Simulation summary

[AM05] Si4C3Ge (P-43m), neutral C vacancy, 64-atom cell, from the pure elements (remark: doubtful: it includes the strain energy of another functional's geometry): formation enthalpy = -0.5 eV
[PET-OMAD-S (machine-learned potential)] mitrofanovite Pt3Te4, neutral Pt vacancy (next to 3 Pt and 3 Te), 28-atom cell, Te-rich: formation enthalpy = 1.1 eV
[PET-MAD-S 1.6 (machine-learned potential)] PdTe (palladium monotelluride) (P42/m), neutral Pd self-interstitial, 32-atom cell, Te-rich: formation enthalpy = 1.3 eV
[r2SCAN+D3(BJ)] CaSeO4 (I41/a), neutral Se vacancy, 24-atom cell, from the pure elements (remark: doubtful: it includes the strain energy of another functional's geometry): formation enthalpy = 6.8 eV
[r2SCAN] ReSTe (I-4m2), neutral H interstitial, 24-atom cell, from the pure elements: formation enthalpy = 1.5 eV
[MACE-MPA-0 (machine-learned potential)] marcasite-type ruthenium diantimonide (Pnnm), neutral Sb vacancy, under -2.4% of biaxial strain in the (001) plane, 24-atom cell, Sb-rich: formation enthalpy = 3.1 eV
[revPBE] TiSiC2 (R3m), neutral C self-interstitial, 28-atom cell, from the pure elements (remark: doubtful: it includes the strain energy of another functional's geometry): formation enthalpy = 2.8 eV
[MACE-MPA-0 (machine-learned potential)] Hg2Zn3S2Se3 (Cm), neutral Hg vacancy (next to 3 S and 1 Se), 30-atom cell, from the pure elements: formation enthalpy = 1.4 eV